DFT results

With r2SCAN+U, we obtain for Fe3O4 (C2/m, no. 12) a calculated band gap of 0.50 eV.
Calculations on CdIn2Sb4Sn (P2221, no. 17) with r2SCAN+rVV10 yield a formation energy of -0.12 eV per atom.
With r2SCAN, we obtain for Ba2CuN2 (I4/mmm, no. 139) a density of 5.66 g/cm³, a cohesive energy of 3.98 eV/atom and a states at Fermi level of 0.304 per eV per atom.
With PBEsol+DMFT at 600 K with a fixed double counting, we obtain for GaMn3RuV3 (R-3m, no. 166) (double counting: fixed, bands: pbesol, kelvin: 600) a magnetic ions' share of the states at the poorer edge of the gap by DMFT, taken as 0 if there is no gap or a wide band sets it of 0.00 %.
Calculations on Nb2O5Ti (P-1, no. 2) with r2SCAN+U yield a largest atomic moment of 0.58 μB, a magnetisation of 0.00 T and a lead of parallel spins over the best other order of -76 meV per magnetic atom.
In the lab, MoSi2 (I4/mmm) shows a bulk modulus of 188.7 GPa (tetragonal, 298 K, sample density 5.966 g/cm3, about 95% dense). With r2SCAN, we obtain for C11b MoSi2 a bulk modulus of 220 GPa.
With PBEsol, we obtain for AlN (Fm-3m) a net magnetic moment of 0.00 μB per atom.
With r2SCAN, we obtain for K11O16P4Rb3Se3(120) (P1, no. 1) a surface energy of 0.34 J/m².
With r2SCAN, we obtain for CrGeTi (P4/nmm, no. 129) a volume of 15.2 Å³ per atom.
Calculations on Mo2Se5Sn (P1, no. 1) with r2SCAN+rVV10 yield a volume of 22.8 Å³ per atom.
Calculations on Hf2S5 (P21/m, no. 11) with r2SCAN+rVV10 yield a net magnetic moment of 0.00 μB per atom.
With r2SCAN, we obtain for Ce3Pr (Pm-3m) (remark: 4f moments left out; the magnetic order is undecided) a largest atomic moment of 1.00 μB, a magnetisation of 0.10 T, a size of the spin polarisation at Fermi level of 17 % and a lead of parallel spins over the best other order of -15 meV per magnetic atom.